Simulation summary

formula & symmetry & theory & ΔE$_{f}$ [eV atom⁻¹] & measured \\
\hline
ZrNb$_{3}$ & Fm$\bar{3}$m, #225 & DFT-r2SCAN & 0.09 & - \\
Na$_{2}$Cd$_{3}$O$_{4}$ & Cm, #8 & DFT-HSE06 & -1.08 & - \\
K$_{3}$Na$_{3}$(NO$_{2}$)Br$_{5}$ & P$\bar{1}$, #2 & DFT-r2SCAN & -1.62 & - \\
NaHTe & R3m, #160 & DFT-r2SCAN & -0.48 & - \\
AgGaTeSe & Cc, #9 & r²SCAN+rVV10 & -0.40 & - \\
InPb2Sn2 & I4/mmm & r²SCAN+rVV10 & 0.09 & - \\
BaAl & Cmcm, #63 & DFT-PBEsol & -0.12 & - \\
caesium molybdate & Cm, #8 & DFT-r2SCAN & -2.23 & Cs2MoO4 (Pnma): formation enthalpy -1514.6 kJ/mol \\
BaZnO2 & P3121 & DFT-PBE & -2.03 & - \\
TlCrSe$_{2}$ & R3m, #160 & DFT-r2SCAN & -0.72 & - \\
CaMgTl$_{2}$ & Fm$\bar{3}$m, #225 & DFT-r2SCAN & -0.33 & - \\
SrPb$_{2}$S$_{3}$ & P$\bar{3}$m1, #164 & DFT-r2SCAN & -1.26 & - \\